DFT results

1. copper(II) sulfate [P$\bar{4}$2c, tetragonal], (101) surface plane, 11.8 Å slab: HSE (remark: doubtful: it includes the strain energy of another functional's geometry) surface energy 0.1 J/m²
2. In4AlP5 [I-4m2], (100) surface, 4.1 Å film: r²SCAN surface energy 0.6 J/m²
3. IrCo8Ni3 [P3m1], Mn substituting for Ni (site 3 of 3), 16.7% Mn: GGA-PBEsol density of states within about 0.4 eV of the Fermi level 1.131 states/eV per atom, spin polarisation near the Fermi level -36.05 %, net spin moment of the cell 28.51 μB, largest spin moment on one atom 1.704 μB
4. Ru$_{3}$Co$_{2}$Cu [Amm2, orthorhombic], (010) surface plane, 6.6 Å slab: r²SCAN (remark: doubtful: it includes the strain energy of another functional's geometry) surface energy 2.6 J/m²
5. V$_{2}$Mo$_{5}$ [C2/m, monoclinic], (001) surface plane, 20.4 Å slab: r²SCAN mean distance to the nearest neighbour 2.625 Å, distance between the film's outermost nuclei 19.27 Å, shortest distance between two atoms 2.474 Å
6. BaMg$_{5}$Al$_{2}$ [Immm, orthorhombic]: PET-MAD-S 1.6 (machine-learned potential) bulk modulus 35 GPa
7. Li$_{2}$AuGe [F$\bar{4}$3m, cubic], neutral Au monovacancy, 32-atom supercell: GGA-PBEsol density of states within about 0.4 eV of the Fermi level 0.272 states/eV per atom
8. BeZnS2 [I-42d]: GGA-PBEsol calculated widest gap near the Fermi level 2.981 eV, calculated gap between filled and empty levels 2.981 eV
9. calcium tungsten oxide [P2/c, monoclinic], (010) surface plane, 5.8 Å slab: HSE calculated smallest direct gap 6.049 eV
10. Ag$_{3}$In [Pmmn, orthorhombic], (100) surface plane, 4.7 Å slab: LDA density of states within about 0.2 eV of the Fermi level 0.446 states/eV per atom
11. In$_{3}$Ga$_{2}$As$_{4}$Sb [R3m, rhombohedral], Hg dopant on a Ga site (site 2 of 2), 1/8 substitution: r²SCAN (remark: doubtful) substitution energy 1.1 eV
12. Ge$_{3}$Sb$_{2}$SeTe$_{5}$ [P1, triclinic]: BEEF-vdW (remark: doubtful) density of states within about 0.4 eV of the Fermi level 0.276 states/eV per atom